crystal  symmetry  system  theory  remark  result
B1 Ga1 In1 P3  Cm, No. 8  -  PBEsol  -  min. optical phonon freq. at Γ (imag. as negative) 75.42 cm^-1
C1 Mo2  P-31m, No. 162  P_C (site 2 of 2), on 1 of 9 sublattice sites  PBEsol  -  density of states N(E) averaged over approximately EF ± 0.4 eV 0.666 states/eV per atom
Ca1 Cu1 Ge2 Si1 Sr1  Fmmm, No. 69  V_Sr^0, 24 atoms per supercell  r2SCAN  -  average nearest-neighbor outward relaxation at the defect site -0.009 angstrom; max. displacement of host atoms 0.046 angstrom
ZnCd5SnO8  Immm  -  r2SCAN  -  theoretical band-gap energy 0.50 eV
Cr3 Ga1 V4  P4/mmm, No. 123  Cr_Ga^0, 32 atoms per supercell  PBEsol  -  density of states N(E) averaged over approximately EF ± 0.4 eV 0.927 states/eV per atom
B1 Br1 Cl4 Sc4  C2/m, No. 12  V_Cl^0 (4-fold site), supercell size: 30 atoms, reference: pure elements  PBEsol  -  formation enthalpy 4.38 eV
Ba4Bi2S  C2/m  (100) surface, 12.3 Å film  r2SCAN  -  surface energy per unit area 0.56 J m⁻²
Hf6 In1 Pb1  P-6m2, No. 187  -  WC  doubtful: it includes the strain energy of another functional's geometry  excess enthalpy over a mechanical mixture of P63/mmc Hf3In and P63/mmc Hf3Pb -4.054 meV/atom
Al2 Ga3 In1 N6  P3m1, No. 156  Cd_Ga (site 1 of 3), on 1 of 12 sublattice sites  PBEsol  -  energy of substitution 3.52 eV
Sb1 Sn3 Y2  I4_1/amd, No. 141  -  LDA  -  density of states N(E) averaged over approximately EF ± 0.4 eV 0.380 states/eV per atom
Ga5 Pt1 Rh4(110)  P4/mmm, No. 123  6.2 Å thick  r2SCAN  -  density of states N(E) averaged over approximately EF ± 0.2 eV 0.491 states/eV per atom
Ag3 Pt1  -  (11-20)-oriented slab, ~8 Å thick ({110} of the parent cubic lattice), outermost Ag replaced by Cu  r2SCAN  -  theoretical band-gap energy 0.00 eV